DFT results

When Ho6FeBi2 (space group P-62m) is calculated with r2SCAN+rVV10, the g(EF) is 0.69 per eV per atom.

When Y5ZrN6 (space group C2/m) is calculated with r2SCAN meta-GGA, the g(EF) is 0.13 per eV per atom.